DFT results

elementary step CH3CO* + * → CH2CO* + H* on Ru(0001)
functional: harmonic transition-state theory on optB88-vdW//rev-vdW-DF2
remark: the same calculation in rev-vdW-DF2 missed its lab check on barriers
log10 of the forward rate constant in s⁻¹ at 200 °C: 7.3
log10 of the forward rate constant in s⁻¹ at 300 °C: 8.1
log10 of the forward rate constant in s⁻¹ at 400 °C: 8.6
log10 of the reverse rate coefficient in s⁻¹ per surface site at 300 °C, for unit coverages of the reacting species: 7.3

elementary step SiHCl2* + * → SiHCl* + Cl* on Mo(110)
functional: harmonic transition-state theory on r2SCAN+rVV10//rev-vdW-DF2
remark: the same calculation in rev-vdW-DF2 missed its lab check on barriers; the saddle is mainly another motion than the bond's breaking
log10 of the forward rate constant in s⁻¹ at 200 °C: 12.2
log10 of the forward rate constant in s⁻¹ at 300 °C: 12.3
log10 of the forward rate constant in s⁻¹ at 400 °C: 12.3
log10 of the reverse rate coefficient in s⁻¹ per surface site at 300 °C, for unit coverages of the reacting species: 1.4

reaction Al(dmap)Cl2* → Al(dmap)Cl* + Cl* on Al/Ni-terminated NiAl(110), dmap: 1-dimethylamino-2-propoxide
functional: harmonic transition-state theory on rev-vdW-DF2
remark: this method missed its lab check on barriers; an adsorbate has partly split; the saddle has no imaginary mode on a rigid slab
log10 of the forward rate constant in s⁻¹ at 200 °C: 11.2
log10 of the forward rate constant in s⁻¹ at 300 °C: 11.6
log10 of the forward rate constant in s⁻¹ at 400 °C: 11.9

the reaction AlI* → Al* + I* on Al/Rh-terminated RhAl(110)
functional: harmonic transition-state theory on r2SCAN+rVV10//rev-vdW-DF2
remark: the same calculation in rev-vdW-DF2 missed its lab check on barriers
log10 of the forward rate constant in s⁻¹ at 200 °C: 7.0
log10 of the forward rate constant in s⁻¹ at 300 °C: 7.9
log10 of the forward rate constant in s⁻¹ at 400 °C: 8.5
log10 of the reverse rate coefficient in s⁻¹ per surface site at 300 °C, for unit coverages of the reacting species: 8.1
base-10 logarithm of the reactive sticking coefficient at 300 °C: 0.0

the reaction Co(C2H5)Cl* + H* → CoCl* + C2H6* on Al/Co-terminated CoAl(110)
functional: harmonic transition-state theory on r2SCAN+rVV10//rev-vdW-DF2
remark: the same calculation in rev-vdW-DF2 missed its lab check on barriers; the energy of spin polarization is rev-vdW-DF2's; the program warned about an electronic state; only an estimate, as no saddle converged; the slab's lower magnetic state isn't used
lg(k_f/s⁻¹) at 200 °C, site-normalised, unit coverages: 6.8
lg(k_f/s⁻¹) at 300 °C, site-normalised, unit coverages: 8.0
lg(k_f/s⁻¹) at 400 °C, site-normalised, unit coverages: 8.8
log10 of the reverse rate coefficient in s⁻¹ per surface site at 300 °C, for unit coverages of the reacting species: 9.0

reaction Mo((CH3)3CN)2(N(CH3)2)2* → Mo((CH3)3CN)(N(CH3)2)2* + (CH3)3CN* on Mo/N-terminated β-Mo2N(001)
functional: harmonic transition-state theory on r2SCAN+rVV10//rev-vdW-DF2
remark: the same calculation in rev-vdW-DF2 missed its lab check on barriers; the program warned about an electronic state
log10 of the forward rate constant in s⁻¹ at 200 °C: -1.2
log10 of the forward rate constant in s⁻¹ at 300 °C: 1.3
log10 of the forward rate constant in s⁻¹ at 400 °C: 3.1
log10 of the reverse rate coefficient in s⁻¹ per surface site at 300 °C, for unit coverages of the reacting species: -0.9
base-10 logarithm of the reactive sticking coefficient at 300 °C: 0.0

SiIOC(CH3)(CHC(CH3)(O))_ad → acac_ad + SiI_ad on CoSi2(111) (Si termination), acac: acetylacetonate
functional: harmonic transition-state theory on optB88-vdW//rev-vdW-DF2
remark: the same calculation in rev-vdW-DF2 missed its lab check on barriers
log10 of the forward rate constant in s⁻¹ at 200 °C: 0.1
log10 of the forward rate constant in s⁻¹ at 300 °C: 2.4
log10 of the forward rate constant in s⁻¹ at 400 °C: 4.1
log10 of the reverse rate coefficient in s⁻¹ per surface site at 300 °C, for unit coverages of the reacting species: 4.1

dissociation of adsorbed SiCl3F into adsorbed SiCl2F and Cl on the Co/Si-terminated CoSi(100) surface
functional: harmonic transition-state theory on r2SCAN+rVV10//rev-vdW-DF2
remark: the same calculation in rev-vdW-DF2 missed its lab check on barriers; DFT didn't follow the whole path; the slab's lower magnetic state isn't used
log10 of the forward rate constant in s⁻¹ at 200 °C: 8.7
log10 of the forward rate constant in s⁻¹ at 300 °C: 9.3
log10 of the forward rate constant in s⁻¹ at 400 °C: 9.7
log10 of the reverse rate coefficient in s⁻¹ per surface site at 300 °C, for unit coverages of the reacting species: -0.7
base-10 logarithm of the reactive sticking coefficient at 300 °C: -1.4

reaction IrO(MeCp)* → IrO* + (MeCp)* on Ir(111)
functional: harmonic transition-state theory on optB88-vdW//rev-vdW-DF2
remark: the same calculation in rev-vdW-DF2 missed its lab check on barriers; the path may rise further; only an estimate, as no saddle converged
log10 of the forward rate constant in s⁻¹ at 200 °C: 4.2
log10 of the forward rate constant in s⁻¹ at 300 °C: 6.0
log10 of the forward rate constant in s⁻¹ at 400 °C: 7.2
log10 of the reverse rate coefficient in s⁻¹ per surface site at 300 °C, for unit coverages of the reacting species: 1.0

dissociation of SiHN(C(CH3)(NCH(CH3)2))(CH(CH3)2)* into SiN(C(CH3)(NCH(CH3)2))(CH(CH3)2)* and H* on the Cu(111) surface
functional: harmonic transition-state theory on rev-vdW-DF2
remark: this method missed its lab check on barriers
log10 of the forward rate constant in s⁻¹ at 200 °C: 10.6
log10 of the forward rate constant in s⁻¹ at 300 °C: 11.0
log10 of the forward rate constant in s⁻¹ at 400 °C: 11.4
log10 of the reverse rate coefficient in s⁻¹ per surface site at 300 °C, for unit coverages of the reacting species: 9.4

surface reaction Al(acac)Cl2(ads) → AlCl2(ads) + acac(ads) on Al3Sc(111) with Al/Sc termination, acac: acetylacetonate
functional: harmonic transition-state theory on RPBE//rev-vdW-DF2
log10 of the forward rate constant in s⁻¹ at 200 °C: 8.1
log10 of the forward rate constant in s⁻¹ at 300 °C: 9.1
log10 of the forward rate constant in s⁻¹ at 400 °C: 9.9
log10 of the reverse rate coefficient in s⁻¹ per surface site at 300 °C, for unit coverages of the reacting species: 7.2
base-10 logarithm of the reactive sticking coefficient at 300 °C: -11.0

the reaction CH3CH(CH3)NCHCH3* → CH3CH(CH3)NCCH3* + H* on Al-terminated θ-CuAl2(001)
functional: harmonic transition-state theory on RPBE//rev-vdW-DF2
log10 of the forward rate constant in s⁻¹ at 200 °C: 4.6
log10 of the forward rate constant in s⁻¹ at 300 °C: 6.2
log10 of the forward rate constant in s⁻¹ at 400 °C: 7.4
log10 of the reverse rate coefficient in s⁻¹ per surface site at 300 °C, for unit coverages of the reacting species: 9.8
base-10 logarithm of the reactive sticking coefficient at 300 °C: -5.6

SiHF2* -> SiHF* + F* on PtSi(011) with Si termination, in the b < a < c setting
functional: harmonic transition-state theory on rev-vdW-DF2
remark: this method missed its lab check on barriers
log10 of the forward rate constant in s⁻¹ at 200 °C: 6.3
log10 of the forward rate constant in s⁻¹ at 300 °C: 7.4
log10 of the forward rate constant in s⁻¹ at 400 °C: 8.1
log10 of the reverse rate coefficient in s⁻¹ per surface site at 300 °C, for unit coverages of the reacting species: 6.0

reaction Hhfac* → hfac* + H* on Rh(111), Hhfac: hexafluoroacetylacetone (enol), hfac: hexafluoroacetylacetonate
functional: harmonic transition-state theory on rev-vdW-DF2
remark: this method missed its lab check on barriers
log10 of the forward rate constant in s⁻¹ at 200 °C: 6.0
log10 of the forward rate constant in s⁻¹ at 300 °C: 7.3
log10 of the forward rate constant in s⁻¹ at 400 °C: 8.2
log10 of the reverse rate coefficient in s⁻¹ per surface site at 300 °C, for unit coverages of the reacting species: 5.3
base-10 logarithm of the reactive sticking coefficient at 300 °C: 0.0

cyclo[C(CHCH3)CHCHCHCH]_ads → cyclo[C(CHCH2)CHCHCHCH]_ads + H_ads at the nickel (111) surface
functional: harmonic transition-state theory on r2SCAN+rVV10//rev-vdW-DF2
remark: the same calculation in rev-vdW-DF2 missed its lab check on barriers
log10 of the forward rate constant in s⁻¹ at 200 °C: 9.6
log10 of the forward rate constant in s⁻¹ at 300 °C: 10.1
log10 of the forward rate constant in s⁻¹ at 400 °C: 10.6
log10 of the reverse rate coefficient in s⁻¹ per surface site at 300 °C, for unit coverages of the reacting species: 5.9
base-10 logarithm of the reactive sticking coefficient at 300 °C: 0.0

reaction of adsorbed N(CH3)2 with adsorbed NH3 to form adsorbed HN(CH3)2 and NH2 on W(110)
functional: harmonic transition-state theory on r2SCAN+rVV10//rev-vdW-DF2
remark: the same calculation in rev-vdW-DF2 missed its lab check on barriers
lg(k_f/s⁻¹) at 200 °C, site-normalised, unit coverages: 4.3
lg(k_f/s⁻¹) at 300 °C, site-normalised, unit coverages: 5.7
lg(k_f/s⁻¹) at 400 °C, site-normalised, unit coverages: 6.6
log10 of the reverse rate coefficient in s⁻¹ per surface site at 300 °C, for unit coverages of the reacting species: 5.6

the reaction Ti(NH3)I3* → Ti(NH3)I2* + I* on N/Ti-terminated TiN(100)
functional: harmonic transition-state theory on rev-vdW-DF2
remark: this method missed its lab check on barriers
log10 of the forward rate constant in s⁻¹ at 200 °C: 6.8
log10 of the forward rate constant in s⁻¹ at 300 °C: 8.0
log10 of the forward rate constant in s⁻¹ at 400 °C: 8.8
log10 of the reverse rate coefficient in s⁻¹ per surface site at 300 °C, for unit coverages of the reacting species: 12.3

reaction Mo(N(CH3)2)2* → Mo(N(CH3)2)* + N(CH3)2* on Si-terminated tetragonal MoSi2(112)
functional: harmonic transition-state theory on rev-vdW-DF2
remark: this method missed its lab check on barriers; no saddle was found on the path
log10 of the forward rate constant in s⁻¹ at 200 °C: 3.8
log10 of the forward rate constant in s⁻¹ at 300 °C: 5.6
log10 of the forward rate constant in s⁻¹ at 400 °C: 6.8
log10 of the reverse rate coefficient in s⁻¹ per surface site at 300 °C, for unit coverages of the reacting species: 6.6

CNH(a) → NH(a) + C(a) on the Si-terminated (111) face of the C54 polymorph of TiSi2
functional: harmonic transition-state theory on rev-vdW-DF2
remark: this method missed its lab check on barriers; the surface itself rearranges
log10 of the forward rate constant in s⁻¹ at 200 °C: 7.3
log10 of the forward rate constant in s⁻¹ at 300 °C: 8.3
log10 of the forward rate constant in s⁻¹ at 400 °C: 9.1
log10 of the reverse rate coefficient in s⁻¹ per surface site at 300 °C, for unit coverages of the reacting species: -1.3

surface reaction BOC(CH3)(CHC(CH3)(O))(ads) → acac(ads) + B(ads) on Co(0001), acac: acetylacetonate
functional: harmonic transition-state theory on optB88-vdW//rev-vdW-DF2
remark: the same calculation in rev-vdW-DF2 missed its lab check on barriers; only an estimate, as no saddle converged
log10 of the forward rate constant in s⁻¹ at 200 °C: -6.4
log10 of the forward rate constant in s⁻¹ at 300 °C: -3.1
log10 of the forward rate constant in s⁻¹ at 400 °C: -0.7
log10 of the reverse rate coefficient in s⁻¹ per surface site at 300 °C, for unit coverages of the reacting species: 3.9

decomposition CH3CH2CHC* → CH3CHCHC* + H* over Al-terminated γ-TiAl(110)
functional: harmonic transition-state theory on optB88-vdW//rev-vdW-DF2
remark: the same calculation in rev-vdW-DF2 missed its lab check on barriers
log10 of the forward rate constant in s⁻¹ at 200 °C: 3.6
log10 of the forward rate constant in s⁻¹ at 300 °C: 5.3
log10 of the forward rate constant in s⁻¹ at 400 °C: 6.4
log10 of the reverse rate coefficient in s⁻¹ per surface site at 300 °C, for unit coverages of the reacting species: 3.1

the reaction IrH(PF3)4* → IrH(PF3)3* + PF3* on Si-terminated IrSi(011) (axes b < a < c)
functional: harmonic transition-state theory on rev-vdW-DF2
remark: this method missed its lab check on barriers; no saddle, as the path falls straight to the products
log10 of the forward rate constant in s⁻¹ at 200 °C: 9.5
log10 of the forward rate constant in s⁻¹ at 300 °C: 10.1
log10 of the forward rate constant in s⁻¹ at 400 °C: 10.5
log10 of the reverse rate coefficient in s⁻¹ per surface site at 300 °C, for unit coverages of the reacting species: -7.6
base-10 logarithm of the reactive sticking coefficient at 300 °C: -1.2

Al(CH3)2Cl* + RuF5* -> Al(CH3)2ClF* + RuF4* on Al-terminated RuAl (100)
functional: harmonic transition-state theory on rev-vdW-DF2
remark: this method missed its lab check on barriers
lg(k_f/s⁻¹) at 200 °C, site-normalised, unit coverages: 8.4
lg(k_f/s⁻¹) at 300 °C, site-normalised, unit coverages: 9.3
lg(k_f/s⁻¹) at 400 °C, site-normalised, unit coverages: 9.9
log10 of the reverse rate coefficient in s⁻¹ per surface site at 300 °C, for unit coverages of the reacting species: -10.3

the reaction SiH2F2* → SiH2F* + F* on Si-terminated Mo3Si(110)
functional: harmonic transition-state theory on r2SCAN+rVV10//rev-vdW-DF2
remark: the same calculation in rev-vdW-DF2 missed its lab check on barriers
log10 of the forward rate constant in s⁻¹ at 200 °C: 5.2
log10 of the forward rate constant in s⁻¹ at 300 °C: 6.5
log10 of the forward rate constant in s⁻¹ at 400 °C: 7.5
log10 of the reverse rate coefficient in s⁻¹ per surface site at 300 °C, for unit coverages of the reacting species: 11.8
base-10 logarithm of the reactive sticking coefficient at 300 °C: 0.0